Formula & Space group & System & Theory & Result \\
\hline
Fe2Ge3Mn3 & P63/mcm & H_{i} & r2SCAN meta-GGA & H–host binding energy for a single guest atom -0.24 eV; ΔV on adding one H atom -1.4 Å³; net cell magnetic moment change ΔM for one added H atom -0.94 μB; drop in the cell's total magnetization with one H atom added 0.94 μB \\
Cd3Zn7Cl16 & P-1 & - & r2SCAN+rVV10 & mass density 3.60 g/cm3; energy relative to the most stable decomposition products 33 meV atom⁻¹; E_coh per atom 2.70 eV per atom \\
(10-10) wurtzite germanium carbide surface & - & - & r2SCAN+rVV10 & χ (semilocal DFT) 2.62 eV; depth of the valence band maximum below the vacuum level in semilocal DFT 5.29 eV \\
O14V2W3 & R-3m & - & a fit to the RPA's screening (on r2SCAN's bands) & range-separation parameter μ 1.25 Å⁻¹ \\